wurtzite AlN (P63mc), B on Al's site next to interstitial N, charge +3, Cs symmetry, local vibrational mode: the 4th highest of 5 by r²SCAN (remark: the structure may be metastable in r2SCAN) → vibration angle of the defect's B atom with respect to the c-axis 59 deg
rhombohedral LaAlO3 (R-3c), nearest-neighbor N(O)–Si(Al) pair, charge +4, C1 symmetry, local vibrational mode: the 4th highest of 5 found about its light atoms by r²SCAN → vibration angle of the defect's N atom with respect to the c-axis 18 deg
zinc oxide (ZnO), nearest-neighbor Ag(Zn)–Li(i) pair, charge +1, Cs symmetry, local vibrational mode: the 3rd highest of 5, in a phonon gap by r²SCAN → vibration angle of the defect's Li atom with respect to the c-axis 25 deg